## SeSr₃Te₂ (space group P-3m1)
r2SCAN+rVV10 results
nearest neighbours (Sr–Se): 3.18 Å
nearest neighbours (Sr–Te): 3.31 Å